wurtzite GaN (P63mc), interstitial Ir, charge 0, spin 1/2, about Cs symmetry, nucleus: Ga with 4 N at 1.91 to 1.96 Å, 4.28 Å from the atom with the most spin | DD-PBE0 on HSE06 geometries (remark: the isotropic part lacks core polarization) | isotropic hf interaction constant a of ⁶⁹Ga: -10.8 MHz | ⁶⁹Ga anisotropic hyperfine parameter b (A∥ = a + 2b): -0.44 MHz